Within PBE0-D3(BJ)/SMD//B3LYP-D4 with 12 explicit outer waters, the aqueous half-reaction [Ce(OH)3(H2O)4]⁺ + e⁻ ⇌ [Ce(OH)3(H2O)3] + H2O (remark: the method's mean absolute error on like measurements is 0.19 V) is found to have an E°_red (vs. SHE) of 1.03 V.